Simulation summary

gas-phase dissociative ionization e⁻ + Si(OMe)2(OEt) → Si(OMe)(OEt) + OCH3⁺ (rearranged) + 2 e⁻ | r²SCAN-D4//ωB97X-D3(BJ) (remark: not checked against measurements) | thermodynamic threshold (T = 0 K): 10.33 eV
the gas-phase dissociative electron attachment e⁻ + HfCpCl2 → HfCl2⁻ + Cp | r²SCAN-D4//ωB97X-D3(BJ) (remark: not checked against measurements) | thermodynamic threshold (T = 0 K): 3.45 eV
the gas-phase dissociative electron attachment e⁻ + SiHBrI2 → SiHBrI + I⁻ | B2GP-PLYP-D3(BJ)//ωB97X-D3(BJ) (remark: not checked against measurements) | thermodynamic threshold (T = 0 K): 0.08 eV
the gas-phase dissociative ionization e⁻ + BClI → BCl + I⁺ + 2 e⁻ | B2GP-PLYP-D3(BJ)//ωB97X-D3(BJ) (remark: not checked against measurements) | thermodynamic threshold (T = 0 K): 12.23 eV
gas-phase DEA reaction TiFCl2 + e⁻ → TiFCl⁻ + Cl | r²SCAN-D4//ωB97X-D3(BJ) (remark: not checked against measurements; a ground state's spin is unsure) | thermodynamic threshold (T = 0 K): 3.83 eV
gas-phase dissociative electron attachment e⁻ + n-C3F7OCF=CF2 → CF3CF2CFOCFCF2⁻ + F, parent molecule: perfluoro(propyl vinyl ether) | B2GP-PLYP-D3(BJ)//ωB97X-D3(BJ) (remark: not checked against measurements) | thermodynamic threshold (T = 0 K): 2.70 eV
WF3Cl2⁺ formation from gas-phase WF3Cl3 (e⁻ + WF3Cl3 → WF3Cl2⁺ + Cl + 2e⁻) | B2GP-PLYP-D3(BJ)//ωB97X-D3(BJ) (remark: not checked against measurements) | thermodynamic threshold (T = 0 K): 11.39 eV
the gas-phase ion-pair formation e⁻ + VF → V⁺ + F⁻ + e⁻ | PBE0-D3(BJ)//ωB97X-D3(BJ) (remark: not checked against measurements) | thermodynamic threshold (T = 0 K): 9.07 eV